Simulation summary

According to r2SCAN+rVV10, the reaction O-H* + Sb(NMe2)3 → O-Sb(NMe2)2* + HNMe2 (first ligand exchange) on hydroxylated monoclinic-phase HfO₂ (1̄11), OH site density 2.3 per nm² terminal plus 2.3 per nm² bridging (1.31 nm² supercell) has a d(H–N) at the TS (bond formed) of 1.26 Å, a d(Sb–O) at the TS (bond formed) of 2.79 Å, a TS bond length of the O–H bond that is cleaved of 1.23 Å, a TS bond length of the Sb–N bond that is cleaved of 2.16 Å and a lower limit of the transition-state imaginary frequency of 790 cm⁻¹.
At the r2SCAN+rVV10 level, the reaction O-H* + Sb(NMe2)3 → O-Sb(NMe2)2* + HNMe2 (first ligand exchange) on α-cristobalite SiO2(101) with 4.9 single silanols per nm² (1.63 nm² cell) shows a d(H–N) at the TS (bond formed) of 1.29 Å, a d(Sb–O) at the TS (bond formed) of 3.60 Å, a TS bond length of the O–H bond that is cleaved of 1.19 Å, a TS bond length of the Sb–N bond that is cleaved of 2.15 Å and a lower limit of the transition-state imaginary frequency of 233 cm⁻¹.